Computed values

At the WC level, MnNi5 in P2/m shows a near-Fermi-level density of states (DOS, window half-width ≈ 0.4 eV) of 1.322 states/eV per atom, a spin polarization near the Fermi level of -16.61 % and a max. atomic spin moment m$_{s}$ of 3.117 μ_B.
According to MS0, Cu$_{2}$PdSn$_{2}$ in P-6m2, hexagonal has a near-Fermi-level density of states (DOS, window half-width ≈ 0.2 eV) of 0.246 states/eV per atom.
At the DFT (r2SCAN) level, Ag$_{2}$HfRb$_{2}$S$_{4}$ in C222, orthorhombic shows a hole conductivity effective mass (directional harmonic mean) of 0.879 m_e.
At the LAK level, Ga2AsSb in Pmm2 (remark: doubtful: it includes the strain energy of another functional's geometry) shows a formation energy from the elements of -0.34 eV per atom.
At the DFT (PBEsol) level, BaGeZn in P6$_{3}$/mmc, hexagonal (remark: without LO-TO splitting) shows a highest Γ-point phonon frequency of 193 cm⁻¹.
At the PET-MAD-S 1.6 (machine-learned potential) level, Hf$_{3}$MgN$_{4}$ in Pm-3m, cubic (remark: without LO-TO splitting) shows a highest Γ-point phonon frequency of 520 cm⁻¹.
According to HISS, RuTiV$_{2}$ in F-43m, cubic (under an applied pressure of 6 GPa) has a calculated band-gap energy of 0.00 eV.
At the DSH level, Cd$_{4}$MgS$_{4}$Se in R3m, rhombohedral (+2.4% equibiaxial strain in (11-20)) shows a calculated band-gap energy of 2.11 eV.
According to DFT (PBEsol), MgS$_{2}$Te$_{4}$Zn$_{5}$ in P3m1, trigonal has a formation energy from the elements of -0.53 eV per atom.
At the DFT (r2SCAN) level, N$_{4}$Ti$_{2}$WZr in Pmm2, orthorhombic shows a near-Fermi-level density of states (DOS, window half-width ≈ 0.2 eV) of 0.463 states/eV per atom.
According to HSE06+D3, S$_{2}$Se$_{4}$Zr$_{3}$ in R3, rhombohedral (uniaxial strain ∥ [0001]: +2%) (remark: without LO-TO splitting) has a highest Γ-point phonon frequency of 314 cm⁻¹.
According to DFT (PBEsol), VCoGe in P63/mmc (-1.6% biaxial strain in the (0001) plane) has an average volume per atom of 11.9 Å3/atom.
According to PET-OMAD-S (machine-learned potential), PbSiGe2 in C2/m has a formation energy from the elements of 0.20 eV per atom.
At the HSE12s level, EuIrGe2 in R-3m (remark: doubtful: it relaxed to a cell whose proportions differ from the given one's by over 8%) shows a near-Fermi-level density of states (DOS, window half-width ≈ 0.2 eV) of 0.501 states/eV per atom, a spin polarization near the Fermi level of 1.60 % and a max. atomic spin moment m$_{s}$ of 6.970 μ_B.
According to optPBE-vdW, Hf2S in P63/mmc (+1.2% uniaxial strain along [11-20]) (remark: doubtful) has a near-Fermi-level density of states (DOS, window half-width ≈ 0.2 eV) of 0.473 states/eV per atom.
According to MACE-MPA-0+D3(BJ) (machine-learned potential), lanthanum orthoantimonate (LaSbO$_{4}$) in C2/c, monoclinic has a formation energy from the elements of -2.61 eV per atom.